According to PBE+D3(BJ), MoSeTe in P6$_3$mc has a hole conductivity effective mass (directional harmonic mean) of 1.085 m0.
At the vdW-DF-cx level, a 2D slab of indium(II) telluride in R3m (N = 2 layers) shows a hole conductivity effective mass (directional harmonic mean) of 1.349 m0.
According to rev-vdW-DF2, Ge$_2$PBr in Pmn2$_1$ has a hole conductivity effective mass (directional harmonic mean) of 0.425 m0.
At the r2SCAN+D3(BJ) level, a 2D slab of bismuth tellurium chloride in P6$_3$mc (1-layer) (remark: doubtful) shows a hole conductivity effective mass (directional harmonic mean) of 0.610 m0.
According to DFT (PBEsol), TiSiC2 in R3m has a hole conductivity effective mass (directional harmonic mean) of 1.386 m0, a VRH shear modulus G of 63.83 GPa, a modulus of elasticity (Hill average) of 172.2 GPa, an elastic tensor component C$_{11}$ of 348.9 GPa and an elastic tensor component C$_{12}$ of 114.5 GPa.
According to DFT (PBEsol), SnHfGeSiO$_8$ in P-1 has a hole conductivity effective mass (directional harmonic mean) of 1.568 m0.
According to revPBE, ordered KBr$_{0.75}$Cl$_{0.25}$ in Im-3m has a hole conductivity effective mass (directional harmonic mean) of 1.067 m0.
At the DFT (PBE) level, ZnScInO$_4$ in R3m shows a hole conductivity effective mass (directional harmonic mean) of 0.844 m0.
According to rev-vdW-DF2, a 2D slab of Ge$_2$NBr in Pmn2$_1$ (1-layer) (remark: doubtful) has a hole conductivity effective mass (directional harmonic mean) of 0.843 m0.
At the rev-vdW-DF2 level, a 2D slab of rhombohedral boron nitride (N = 5 layers) shows a hole conductivity effective mass (directional harmonic mean) of 1.079 m0.
At the DFT (PBE) level, GaAl4P5 in R3m shows a hole conductivity effective mass (directional harmonic mean) of 0.318 m0.
At the DFT (PBEsol) level, ordered Li$_2$CdSn$_{0.5}$Ge$_{0.5}$S$_4$ in Pm shows a hole conductivity effective mass (directional harmonic mean) of 0.753 m0, a VRH shear modulus G of 15.45 GPa, a modulus of elasticity (Hill average) of 41.08 GPa, a max. Γ phonon freq. (computed cell) of 406.0 1/cm, an energy of mixing ΔE$_{mix}$ (reference states: Li$_2$CdSnS$_4$ and Li$_2$CdGeS$_4$, both in space group Pmn21) of 1.930 meV per atom and a ν (Hill average) of 0.329.
At the PBE+D3(BJ) level, MoW$_2$S$_5$Se in Cm shows a hole conductivity effective mass (directional harmonic mean) of 0.683 m0.
According to PBE+D3(BJ), a 2D slab of antimony tritelluride in Pnma (1-layer) (remark: doubtful) has a hole conductivity effective mass (directional harmonic mean) of 0.491 m0.
According to DFT (PBE), a 2D slab of Sn$_3$S$_2$Se$_4$ has a hole conductivity effective mass (directional harmonic mean) of 0.413 m0.
At the PBE+D3(BJ) level, a 2D slab of tungsten(IV) sulfide in P6$_3$/mmc (N = 2 layers) shows a hole conductivity effective mass (directional harmonic mean) of 0.883 m0.
According to r2SCAN+D3(BJ), a 2D slab of monoclinic germanium monophosphide (N = 2 layers) has a hole conductivity effective mass (directional harmonic mean) of 0.947 m0.
At the PW91 level, CdI2-type magnesium diiodide shows a hole conductivity effective mass (directional harmonic mean) of 0.723 m0.
At the rev-vdW-DF2 level, BiSbSeS$_2$ in R3m shows a hole conductivity effective mass (directional harmonic mean) of 0.354 m0 and an energy of mixing ΔE$_{mix}$ (reference states: BiSbS$_3$ and BiSbSe$_3$, both in space group R3m) of -11.25 meV per atom.
At the r2SCAN+D3(BJ) level, ordered Hf$_{0.6}$Zr$_{0.4}$S$_2$ in C2/m shows a hole conductivity effective mass (directional harmonic mean) of 0.787 m0.
According to r2SCAN meta-GGA, a sheet of Sn3SSe5 has a hole conductivity effective mass (directional harmonic mean) of 0.406 m0.
At the PBE+D3(BJ) level, Cd$_2$Mg$_4$SSe$_2$Te$_3$ in Cm (remark: doubtful) shows a hole conductivity effective mass (directional harmonic mean) of 0.506 m0.
According to PBEsol+D3(BJ), a 2D slab of SnSSe in C2/m (N = 2 layers) (remark: doubtful) has a hole conductivity effective mass (directional harmonic mean) of 0.423 m0.
According to r2SCAN meta-GGA, Ti$_2$N$_2$O in Cmc2$_1$ (remark: doubtful) has a hole conductivity effective mass (directional harmonic mean) of 1.887 m0.